Simulation summary

Calculations on In4AlP4As(100) (space group I-4m2, No. 119) (thickness t = 4.1 Å) with HSE03 (remark: doubtful: it includes the strain energy of another functional's geometry) yield a surface energy of 0.55 J/m².
With HSEsol, we obtain for Zn_Al in ScFe2Al4 (space group I4/mmm, No. 139) (1-in-16 replacement) a density of states within about 0.4 eV of the Fermi level of 0.364 states/eV per atom, a spin polarisation near the Fermi level of -17.38 %, a net spin moment of the cell of 19.82 μB and a largest spin moment on one atom of 2.838 μB.
Calculations on Ru_Ga in L12 Fe3Ga (1-in-8 replacement) with DFT-PBEsol (remark: doubtful) yield a substitution energy of 1.53 eV.
Calculations on Ta2VN3 (space group P-6m2) with DFT-r2SCAN yield a density of states within about 0.4 eV of the Fermi level of 0.095 states/eV per atom.
With DFT-r2SCAN, we obtain for P_As in BaNbNiAs2 (space group I-4m2, No. 119) (1-in-10 replacement) a substitution energy of -0.36 eV.
With DFT-PBEsol, we obtain for BaSI (space group C2/m, No. 12) a shear modulus (Hill average) of 10.15 GPa, a Young's modulus (Hill average) of 26.52 GPa, a Poisson's ratio (Hill average) of 0.306, a longitudinal speed of sound in a polycrystal of 2.781 km/s and a transverse speed of sound in a polycrystal of 1.470 km/s.
Calculations on Zn2SnSiAs4(100) (space group I-42m, No. 121) (thickness t = 14.2 Å) with optPBE-vdW yield an electron affinity of 4.92 eV.
Calculations on S_Cl in CaYO2Cl (space group C2/m, No. 12) (1-in-6 replacement) with DFT-HSE06 yield a substitution energy of 3.10 eV.
Calculations on the (110) surface of Ni3CuAl2 (space group P4/mmm) (6.1 Å film) with DFT (LDA) yield a work function of 5.13 eV.
Calculations on NbMoAl6(010) (space group C2/m, No. 12) (thickness t = 5.8 Å) with SevenNet-0 (machine-learned potential) yield a surface energy of 1.41 J/m².
Calculations on the (110) surface of TiPd (space group P4/mmm) (3.9 Å film) with DFT-PBEsol yield a density of states within about 0.2 eV of the Fermi level of 1.787 states/eV per atom.
With DFT-HSE06, we obtain for Si substituting for Sn in Gd3SnO (space group C222) (1 in 6) a net spin moment of the cell of 0.311 μB and a largest spin moment on one atom of 7.141 μB.